{"compound": "Sn₂SrBaCl₁₂", "space_group": "#166", "method": "SevenNet-0 (machine-learned potential)", "remark": "without LO-TO splitting", "top zone-centre optical mode [cm-1]": 302}